First-principles data

Calculations on NaCa2Pd3H2 in P4/mmm with r2SCAN yield a density of 5.53 g/cm³, an energy above competing phases of 99 meV/atom, a cohesive energy of 3.28 eV/atom and a states at Fermi level of 0.24 per eV per atom.

Calculations on PdPt<sub>2</sub>Bi<sub>2</sub>Te<sub>2</sub> in R3m with r2SCAN+rVV10 yield a density of 11.44 g/cm³, an energy above competing phases of 67 meV/atom, a cohesive energy of 4.11 eV/atom and a states at Fermi level of 0.40 per eV per atom.

Calculations on Pd<sub>2</sub>InSn in Fm-3m with r2SCAN yield a density of 10.37 g/cm³, a cohesive energy of 3.91 eV/atom and a states at Fermi level of 0.293 per eV per atom.

With HSE06, we obtain for PbCu2HgS4 in I-42m a density of 6.19 g/cm³ and an energy above competing phases of 56 meV/atom.